Computed values

According to ωB97X-D3(BJ), the pre-reactive complex of the abstraction Nb(CH3O)5 + Cl → Nb(CH3O)4(HCHO) + HCl in the gas phase (doublet) has a net spin population on the first reactant's atoms of 0.84.
According to ωB97X-D3(BJ), the post-reaction complex of the ligand exchange RhF6 + Zn(C2H5)2 → Rh(C2H5)F5 + Zn(C2H5)F in the gas phase (quartet) has a net spin population on the first reactant's atoms of 2.13.
According to ωB97X-D3(BJ), the post-reaction complex of the ligand exchange VCl4 + BH3 → VHCl3 + BH2Cl in the gas phase (doublet) has a net spin population on the first reactant's atoms of 1.00.